hybrid DFT (HSE06) run on In2SnS (I-42d) finished: magnetic moment = 0.00 μB per atom
DFT (r2SCAN) run on Y2S3 (C2/m) finished: magnetic moment = 0.00 μB per atom
DFT (r2SCAN) run on SnHg2Th (Fm-3m) finished: magnetic moment = 0.00 μB per atom
r2SCAN+U+rVV10 run on wurtzite CoO finished: magnetic moment = 0.00 μB per atom
hybrid DFT (HSE06) run on Fe2Sr2O5 (Fmmm) finished: magnetic moment = 0.00 μB per atom
DFT (r2SCAN) run on Ga6Ni4Y (P-6m2) finished: magnetic moment = 0.00 μB per atom
DFT (r2SCAN) run on AgCaF5 (P-1) (remark: the magnetic order is undecided) finished: magnetic moment = 0.14 μB per atom
DFT (r2SCAN) run on Mg3BN3 (P63cm) finished: magnetic moment = 0.00 μB per atom
DFT (r2SCAN) run on CaAl2O7B2 (R-3c) finished: magnetic moment = 0.00 μB per atom
DFT (r2SCAN) run on Ga2CaO4 (C2) finished: magnetic moment = 0.00 μB per atom
r2SCAN+rVV10 run on Rb2Na4Co2O5 (P42/mnm) finished: magnetic moment = 0.00 μB per atom
DFT (r2SCAN) run on ErFe2Co3 (P6/mmm) (remark: 4f moments left out) finished: magnetic moment = 1.61 μB per atom
DFT (r2SCAN) run on VRb2F6 (I4/mmm) (remark: the magnetic order is undecided) finished: magnetic moment = 0.11 μB per atom
DFT (r2SCAN) run on Ni2Co2MgY (Imm2) finished: magnetic moment = 0.57 μB per atom
DFT (r2SCAN) run on CsCa(NO2)3 (R3) finished: magnetic moment = 0.00 μB per atom
DFT (r2SCAN) run on HfSe (P-6m2) finished: magnetic moment = 0.00 μB per atom
DFT (r2SCAN) run on PdMg3 (P6_3/mmc) finished: magnetic moment = 0.00 μB per atom
DFT (r2SCAN) run on HfVF6 (Fm-3m) (remark: the magnetic order is undecided) finished: magnetic moment = 0.38 μB per atom
DFT (r2SCAN) run on CaZrN2 (R-3m) finished: magnetic moment = 0.00 μB per atom
DFT (r2SCAN) run on Ni2Sc3Si3 (Cmcm) finished: magnetic moment = 0.00 μB per atom
DFT (r2SCAN) run on InTi6Sb (Pm-3) finished: magnetic moment = 0.87 μB per atom
r2SCAN+rVV10 run on HfSr2S4 (Pbca) finished: magnetic moment = 0.00 μB per atom
r2SCAN+U run on TlMnF4 (C2/c) (remark: the magnetic order is undecided) finished: magnetic moment = 0.67 μB per atom
r2SCAN+rVV10 run on AlPS4 (P-42c) finished: magnetic moment = 0.00 μB per atom
DFT (r2SCAN) run on Mn6C (Cmcm) (remark: the magnetic order is undecided) finished: magnetic moment = 0.06 μB per atom
r2SCAN+U run on Ca2VO4 (Pbam) (remark: the magnetic order is undecided) finished: magnetic moment = 0.14 μB per atom
DFT (r2SCAN) run on Sc3Ge2S (Immm) finished: magnetic moment = 0.00 μB per atom
r2SCAN+rVV10 run on K2NiF4-type SnBa2O4 finished: magnetic moment = 0.00 μB per atom
DFT (r2SCAN) run on Gd3Pd4Zn4 (Immm) finished: magnetic moment = 0.00 μB per atom
DFT (r2SCAN) run on HgMg3 (P6_3/mmc) finished: magnetic moment = 0.00 μB per atom
hybrid DFT (HSE06) run on Al2GeO5 (Pnnm) finished: magnetic moment = 0.00 μB per atom
r2SCAN+rVV10 run on GeAs2Te4 (R-3m) finished: magnetic moment = 0.00 μB per atom